Formula; Space group; Functional; Result
La5Mg4Ag4; I4/m; r2SCAN; "interband ε2 (3 eV) 7.9; interband ε2 (5 eV) 3.8"
Nb4ZnC2Sb; P-6m2; r2SCAN; "field gradient Vzz (Sb) -14.1 ×10²¹ V/m²; field gradient's asymmetry (Sb) 0.00; quadrupole coupling size (Sb) 185 MHz; highest NQR line (Sb) 55.5 MHz"
HfTaNi6; P-6m2; r2SCAN; "colour CIELAB (L*) 81; colour CIELAB (a*) -1; colour CIELAB (b*) -4; colour CIELAB (C*) 4"
HfTa2B4; Immm; r2SCAN; "states at Fermi level with spin-orbit coupling 0.12 per eV per atom; cohesive energy with spin-orbit coupling 7.50 eV/atom"
La2IrAgZn; P2_1/m; r2SCAN; "interband ε2 (3 eV) 14; interband ε2 (5 eV) 6.6"
Ti2Ga3; Fdd2; r2SCAN; "nearest neighbours (Ga–Ga) 2.60 Å; nearest neighbours (Ti–Ga) 2.64 Å"
CeP5; P21/m; HSE06; calculated band gap 0.40 eV
La3Al2Si4; C2/m; r2SCAN; "field gradient Vzz (Al) -0.40 ×10²¹ V/m²; field gradient's asymmetry (Al) 0.30; quadrupole coupling size (Al) 1.44 MHz; highest NQR line (Al) 0.423 MHz"
Ag2PbNpI8; P-1; r2SCAN+U; "field gradient Vzz (Ag) 4.96 ×10²¹ V/m²; field gradient's asymmetry (Ag) 0.87; field gradient Vzz (Pb) -12.6 ×10²¹ V/m²; field gradient's asymmetry (Pb) 0.86"
ZnGaON; P3m1; r2SCAN; "mean Bader charge (Zn) 1.20 e; mean Bader charge (Ga) 1.72 e; mean Bader charge (O) -1.31 e; mean Bader charge (N) -1.61 e"
Cu2FeO4; I41/amd; r2SCAN+U; "magnetisation 0.61 T; spin polarisation at Fermi level -99 %"
SrSnSb; Cmcm; r2SCAN+rVV10; "nearest neighbours (Sn–Sb) 2.93 Å; nearest neighbours (Sr–Sb) 3.31 Å"
C6H8N3O9PPb; P-1; r2SCAN+rVV10; nearest neighbours (Pb–O) 2.28 Å
MgMnSb2S4Br2; C2/m; r2SCAN+rVV10; mean spins with what they induce (Mn) 5 μB
Y3AgGa12; P4/mmm; r2SCAN; resistivity times mean free path along worst axis 24.7 ×10⁻¹⁶ Ω m²
LaIr2Ge; I4_1/amd; r2SCAN; "nearest neighbours (Ir–Ge) 2.48 Å; nearest neighbours (La–Ir) 3.16 Å"